Calculated properties

Si dangling bond (back-bonded to two Ge and one O) near the HfO2/SiO2/Si0.75Ge0.25(001) interface with Si0.75Ge0.25 strained to Si, 0.4 Å into the Si0.75Ge0.25 from interface 4, the lower (001) face of Si0.75Ge0.25 against SiO2, total charge 0, reaction: Si-H → H in one of that atom's back bonds by HISS + transition-state theory with a kT/h prefactor (remark: one path at one site in one model; the same calculation in HSE06 missed its lab check) => log10 of the zero-point-corrected forward rate per second (at 125 °C) -14.5, log10 of the zero-point-corrected forward rate per second (at 400 °C) -3.1, log10 of the zero-point-corrected reverse rate per second (at 125 °C) 10.7, log10 of the zero-point-corrected reverse rate per second (at 400 °C) 11.9
α-cristobalite SiO2(101) with 4.9 single silanols per nm², band of the O-C stretch of CH3 bonded to O (mixed with the skeletal bend at Hf bonded to five O; the 3rd highest in wavenumber of 3 such; one mode per cell) at the reacting site after the step O-H* + Hf(OMe)4 → O-Hf(OMe)3* + MeOH, 1.6 nm² cell by DFT (PBEsol) (remark: the product may have lower forms) => mean length of the stretching bonds 1.422 Å
amorphous mixed oxide of indium, gallium and zinc in the atomic proportions 2:1:3, O atom (bonded to 1 In, 1 Ga and 1 Zn; to 1 In, 1 Ga and 2 Zn without the defect; 1.76 Å from the defect) at an O vacancy (charge +2; the missing O was bonded to 2 In, 1 Ga and 1 Zn; nearest metals In at 2.2 Å, Ga at 2.3 Å, In at 2.3 Å, Zn at 2.9 Å and Zn at 3.4 Å) by DFT (r2SCAN) (remark: not checked against measurements; a learned potential made the glass; includes a lasting rearrangement of the glass; without the cell's charged background, about 0.2 eV higher per unit of positive charge; with the core hole its sign may differ) => initial-state O 1s binding-energy shift (relative to its element's mean in the defect-free film) 0.17 eV, initial-state O 1s binding-energy shift (relative to the same atom without the defect) 0.06 eV
removal of NCO from gaseous Hf(NCO)3 to leave Hf(NCO)2 by ωB97M-V//ωB97X-D3(BJ) (remark: not checked against measurements) => bond dissociation energy at 0 K 5.20 eV
diamond cubic Si in Fd-3m, Al on Si's site next to a vacancy of Si, charge -2, spin 1/2, about C2h symmetry, nucleus: Si with 3 Si at 2.35 to 2.41 Å and 1 Al at 2.70 Å, 3.62 Å from the atom with the most spin, mean of 2 alike by PBEsol on HSE06 geometries (remark: rough, as it's sensitive to the k-mesh; the isotropic part lacks core polarization) => isotropic ²⁹Si hyperfine coupling a 8.24 MHz, axial ²⁹Si hyperfine coupling b (A∥ = a + 2b) -0.01 MHz
Si(CH3)3(N(C(CH3)(NCH(CH3)2))(CH(CH3)2)) adsorbed on Co(0001) by RPBE//rev-vdW-DF2 (remark: the same calculation in rev-vdW-DF2 missed its lab check) => adsorption energy (negative if bound) 0.75 eV, formation energy (against CH4(g), NH3(g), SiH4(g) and H2(g)) 10.41 eV
short-circuited Hf(0001)/Pca2_1-Hf0.5Zr0.5O2(001)/Hf(0001) heterostructure, ordered alloy, 8 cation layers thick, Hf (hcp) strained to the film's in-plane lattice, single-domain state, abrupt interfaces, polarization zero at cubic fluorite by r²SCAN+rVV10 (remark: not checked against measurements) => lower principal strain of the electrode to fit the film (positive if tensile) -5.1 %, higher principal strain of the electrode to fit the film (positive if tensile) -4.9 %
β-phase Si3N4 (0001) surface functionalized with NH2 at 6.0 groups/nm² and NH at 6.0 groups/nm², etch step (*N)2(*NH)Ti(NH2) + HCl(g) → (*N)2(*NH)TiCl + NH3(g) (HCl replacing NH2; Ti in place of the reacting Si atom), simulation cell of 1.50 nm² by HSE06-D3(BJ)//r²SCAN+rVV10 => calculated gap of the thin slab with its surface states (before the step) 4.12 eV, highest occupied level of the slab (before the step, relative to vacuum) -4.87 eV, lowest unoccupied level of the slab (before the step, relative to vacuum) -0.75 eV, calculated gap of the thin slab with its surface states (after the step, with any gaseous product gone) 3.92 eV, highest occupied level of the slab (after the step, with any gaseous product gone, relative to vacuum) -5.30 eV, lowest unoccupied level of the slab (after the step, with any gaseous product gone, relative to vacuum) -1.38 eV
ZrBr in R-3m, no. 166 by optB88-vdW//rev-vdW-DF2 (remark: not checked against measurements) => energy of formation (from solid Zr and Br₂ gas) -1.24 eV per atom
loss of one F atom from adsorbed SiF3N(CH3)2 to the surface, forming SiF2N(CH3)2* and F*, on Si-terminated TiSi2 (C54) (111) by RPBE//rev-vdW-DF2 (remark: not checked against measurements) => reaction energy (each species adsorbed separately) -0.19 eV
the reaction Ti(CH3CH(CH3)O)3(NH)* → Ti(CH3CH(CH3)O)3* + NH* on N/Ti-terminated TiN(100) by rev-vdW-DF2 (remark: this method missed its lab check) => activation barrier from the adsorbed reactant 2.24 eV
gas-phase dissociation AlPhCl2 → AlCl2 + Ph by r²SCAN-D4//ωB97X-D3(BJ) (remark: not checked against measurements) => bond dissociation energy at 0 K 3.72 eV
WSi2, surface step with line direction [001] on the (110) plane, C11b structure, unreconstructed, one layer high, from the vicinal (310) surface with terraces 4.5 Å wide by DFT (PBEsol) => lowering of the step energy by relaxation (per period) 101 meV, number of missing neighbours per period (within 3.13 Å, beyond the terraces') 6, step period 7.82 Å, step height 2.27 Å
InGaZnO4 (amorphous, quench rate = 270 K/ps), O atom (neighbours Ga at 1.87 Å (which has 4 O), In at 2.15 Å (4 O), In at 2.15 Å (5 O); 2.56 Å from the defect) at an O vacancy holding two H (charge 0; as two H on metals; the missing O was bonded to 2 In, 1 Ga and 1 Zn; nearest metals Ga at 1.8 Å, In at 2.2 Å, In at 2.3 Å, Zn at 2.3 Å and In at 3.6 Å) by HSE06 ΔSCF on r²SCAN geometries (remark: not checked against measurements; a learned potential made the glass) => core-level O 1s binding-energy shift (relative to its element's mean in the defect-free film) 0.50 eV
the aqueous cleavage of the Si-O bond of SiF3-OSiH3 (a cluster model of SiO2) by water (helped by NH4⁺), 3 further explicit waters, etchant at 1 mol/L, associative path by ωB97M-V/SMD//B3LYP-D4 (remark: this method missed its lab check; the change with temperature is unreliable) => Gibbs energy barrier at 80 °C (largest rise from the reactants or any minimum reached first) 54.2 kJ/mol, log10 of the Eyring rate per bond in s⁻¹ (80 °C, 1 mol/L of etchant) 4.9
O2 adsorbed on W(110), with half a layer of O in threefold hollows (2×1), coverage 0.88 per nm², reacted: split into 2 × O (on W), 1 O-O bond opened by vdW-DF2 (remark: not checked against measurements; other products may be lower) => reactive adsorption energy from the gas (negative if exothermic) -7.41 eV
gas-phase reaction WO2(OtBu)2 → WO2(OH)(OtBu) + Me2C=CH2 by r²SCAN-D4//ωB97M-V (remark: not checked against measurements) => activation enthalpy at 298 K (one step) 159.5 kJ/mol
PF3(ads) on Ir(111) by RPBE//rev-vdW-DF2 (remark: the same calculation in rev-vdW-DF2 missed its lab check) => adsorption energy (negative if bound) -1.33 eV, formation energy (against HF(g), PH3(g) and H2(g)) -2.35 eV
the gas-phase dissociative ionization e⁻ + InH(OtBu) → InH + OtBu⁺ (rearranged) + 2 e⁻ by B2GP-PLYP-D3(BJ)//ωB97X-D3(BJ) (remark: not checked against measurements) => thermochemical threshold energy at 0 K 7.82 eV
non-crystalline In-Ga oxide of metal composition In:Ga = 3:1, O atom (neighbours Ga at 1.91 Å (which has 5 O), Ga at 1.93 Å (5 O), In at 2.13 Å (5 O); 3.03 Å from the defect) at an O vacancy (charge 0; the missing O was bonded to 1 In and 2 Ga; nearest metals Ga at 2.0 Å, In at 2.0 Å, Ga at 2.7 Å, Ga at 3.2 Å and In at 3.5 Å), broadened by 1 eV, energy scale aligned to the experimental peak of ZnO by r²SCAN with a full core hole (remark: not checked against measurements; a learned potential made the glass) => peak cross-section of the O K-edge absorption (1st of 3 peaks) 1.16 Mb, peak cross-section of the O K-edge absorption (2nd of 3 peaks) 0.70 Mb, peak cross-section of the O K-edge absorption (3rd of 3 peaks) 0.47 Mb
gaseous Mo(PF3)2⁺, sextet, cation of: bis(trifluorophosphine)molybdenum by r²SCAN-D4//ωB97X-D3(BJ) (remark: the doublet is spin-contaminated, so the true gap may differ much; a ground state's spin is unsure) => electronic energy of the doublet relative to the sextet 0.53 eV
amorphous mixed oxide of indium, gallium and zinc in the atomic proportions 1:3:2, Zn atom (bonded to 4 O; 3.35 Å from the defect) at interstitial H (charge -1; as a hydroxyl; nearest metals Ga at 2.5 Å, Zn at 2.5 Å, Ga at 2.6 Å, In at 3.0 Å and Zn at 3.4 Å) by DFT (r2SCAN) (remark: not checked against measurements; a learned potential made the glass; metals trap two of the electrons, and in HSE06 such forms are almost never as stable as charge +1; without the cell's charged background, about 0.2 eV higher per unit of positive charge; with the core hole its sign may differ) => initial-state Zn 1s binding-energy shift (relative to its element's mean in the defect-free film) 0.11 eV, initial-state Zn 1s binding-energy shift (relative to the same atom without the defect) 0.06 eV
CoSi2 in Fm-3m, fluorite-type structure, in compression along [111], other stresses relaxed by DFT (r2SCAN) (remark: not checked against measurements; in r2SCAN an instability sets in before the peak) => ideal compressive strength (first peak of the true stress) 72.2 GPa, engineering compressive strain at the peak stress 19.7 %, ratio of the ideal strength to the Young's modulus 0.272
non-crystalline In-Ga oxide of metal composition In:Ga = 2:1, In atom (bonded to 7 O at 2.11 to 2.64 Å), melt-quench model no. 2, without defects by HSE06 on r²SCAN geometries (remark: such values missed their lab check, which had only other elements; a learned potential made the glass) => quadrupole coupling C_Q of ¹¹⁵In -185 MHz